Computed values

hexagonal Sn3P4 in #176 / LDA / wavenumber of the lowest-lying optical phonon at the Brillouin zone centre (negative if imaginary) -141.2 cm-1
cubic ZnNi2Ge in #225, external pressure of 3 GPa / PBEsol / wavenumber of the lowest-lying optical phonon at the Brillouin zone centre (negative if imaginary) 158.0 cm-1
monoclinic Sb2S3 in #12, -1.5% (001) biaxial strain / PBE+D3(BJ) / wavenumber of the lowest-lying optical phonon at the Brillouin zone centre (negative if imaginary) 42.59 cm-1
rhombohedral Al3Ga4P7 in #160 / GFN1-xTB (tight binding) / wavenumber of the lowest-lying optical phonon at the Brillouin zone centre (negative if imaginary) 41.94 cm-1
monoclinic Al2Ga6NP7 in #6 / GFN1-xTB (tight binding) / wavenumber of the lowest-lying optical phonon at the Brillouin zone centre (negative if imaginary) 71.17 cm-1
orthorhombic Rb3NaH4 in #47 / PBE / wavenumber of the lowest-lying optical phonon at the Brillouin zone centre (negative if imaginary) -249.6 cm-1
3R-WS2 in R3m, -1% biaxial strain in the (10-10) plane / PBE+D3(BJ) / wavenumber of the lowest-lying optical phonon at the Brillouin zone centre (negative if imaginary) 297.0 cm-1
B2 ScAl in Pm-3m, +1.5% biaxial strain in the (111) plane / PET-OMAD-S (machine-learned potential) / wavenumber of the lowest-lying optical phonon at the Brillouin zone centre (negative if imaginary) 273.9 cm-1
hcp Al in #194, -1% (0001) biaxial strain / PBE / wavenumber of the lowest-lying optical phonon at the Brillouin zone centre (negative if imaginary) 130.7 cm-1
GaBNAs in P3m1 / MACE-MPA-0 (machine-learned potential) / wavenumber of the lowest-lying optical phonon at the Brillouin zone centre (negative if imaginary) 102.2 cm-1
rock-salt InAs in Fm-3m, +1.6% biaxial strain in the (111) plane / SevenNet-l3i5 (machine-learned potential) / wavenumber of the lowest-lying optical phonon at the Brillouin zone centre (negative if imaginary) 42.43 cm-1
trigonal Ta2HfC2Si in #164 / MACE-MPA-0 (machine-learned potential) / wavenumber of the lowest-lying optical phonon at the Brillouin zone centre (negative if imaginary) 73.05 cm-1
orthorhombic SiO2 in #33, +1.6% [001] uniaxial strain / MACE-MPA-0 (machine-learned potential) / wavenumber of the lowest-lying optical phonon at the Brillouin zone centre (negative if imaginary) 85.03 cm-1
PbSe, 2D slab, under an in-plane biaxial strain of +2% / PBEsol / wavenumber of the lowest-lying optical phonon at the Brillouin zone centre (negative if imaginary) 14.31 cm-1
cubic LaH3 in #225, +0.5% [110] uniaxial strain / revPBE / wavenumber of the lowest-lying optical phonon at the Brillouin zone centre (negative if imaginary) 261.9 cm-1
rhombohedral Al4P3As in #160 / PET-OMAD-S (machine-learned potential) / wavenumber of the lowest-lying optical phonon at the Brillouin zone centre (negative if imaginary) 64.37 cm-1
cubic AgNaO in #216, +2% (001) biaxial strain / PBEsol / wavenumber of the lowest-lying optical phonon at the Brillouin zone centre (negative if imaginary) 87.50 cm-1
Sn3S2Se in P-3m1 / PBEsol / wavenumber of the lowest-lying optical phonon at the Brillouin zone centre (negative if imaginary) 41.07 cm-1
tetragonal HfZrCN in #123 / PBEsol / wavenumber of the lowest-lying optical phonon at the Brillouin zone centre (negative if imaginary) 189.2 cm-1
Mg2CdHg2Te5 in I-4m2 / LDA / wavenumber of the lowest-lying optical phonon at the Brillouin zone centre (negative if imaginary) 21.92 cm-1
InGaN2 in P-4m2 / r²SCAN+D4 / wavenumber of the lowest-lying optical phonon at the Brillouin zone centre (negative if imaginary) 151.2 cm-1
rhombohedral NbCsF6 in #148 / PET-OMAD-S (machine-learned potential) / wavenumber of the lowest-lying optical phonon at the Brillouin zone centre (negative if imaginary) 46.12 cm-1
tetragonal Ag2LiSbI6 in #83 / PBE+D3(BJ) / wavenumber of the lowest-lying optical phonon at the Brillouin zone centre (negative if imaginary) -52.95 cm-1
hexagonal Sn3Hf4 in #191 / PET-OMat-S (machine-learned potential) / wavenumber of the lowest-lying optical phonon at the Brillouin zone centre (negative if imaginary) 42.72 cm-1